{"compound": "(110)-oriented aluminum with 13.3 × 10¹⁴ chlorine atoms/cm² added to its bare surface", "system": "recoil ejection of AlCl from the surface, kick along the outward normal to the group fragment of 1 Al and 1 Cl as a whole with ligands that it shared with its neighbours, which has 6 Al-Al and 1 Cl-Al bonds to the surface and whose Al lies 5.69 Å below the highest atom, 0.90 nm² cell at 0 K", "method": "r²SCAN molecular dynamics", "remark": "not checked against measurements; may be off, as the trajectory didn't conserve energy well", "estimated residual outward kinetic energy of Al4Cl10 after escape, for a recoil energy of 6.039 eV [eV]": 0.06}